formula; symmetry; theory; result
BePuF5; C2/c; r2SCAN meta-GGA; "electron density-of-states effective mass 23 m_e; conduction-band effective DOS at 300 K 2.8e+21 cm⁻³; spacing of the two lowest conduction bands in the spin channel of the CBM 0.00 eV; ΔE from CBM to opposite-spin CBM 1.66 eV; m*_DOS,h 31 m_e; NV (300 K) 4.3e+21 cm⁻³"
ScPt5; C2/m; r2SCAN meta-GGA; calculated band gap 0.00 eV
Sc3TiRu4; R-3m; r2SCAN meta-GGA; "average Sc Bader charge 1.48 e; average Ti Bader charge 1.40 e; average Ru Bader charge -1.46 e"
Tl2CuAuSe4; I-4; r²SCAN+rVV10; "fraction of incident sunlight absorbed by an opaque specimen 63 %; luminous transmittance of a 10 nm thick film 52 %; spectral width of the hyperbolic regime 0.00 eV; absorptive part ε2 of the interband dielectric function averaged from 800 to 2500 nm 15"
YbPdH3; Pm-3m; r2SCAN meta-GGA; "n(Yb 5d) per atom summed over filled states 1.7; occupied Yb 5d band center relative to the Fermi level -4.97 eV; n(Yb 4f) per atom summed over filled states 13.8; occupied Yb 4f band center relative to the Fermi level -0.28 eV; n(Pd 4d) per atom summed over filled states 9.3; occupied Pd 4d band center relative to the Fermi level -4.37 eV"
Na2Co(HPO3)2; P212121; r²SCAN+U; E_f -1.91 eV atom⁻¹
Co5AuS8; F-43m; r2SCAN meta-GGA; net magnetization 0.14 μB per atom
Ba2Pt4Ge3Bi; P-4m2; r2SCAN meta-GGA; electronic density of states at the Fermi level N(EF) 0.47 per eV per atom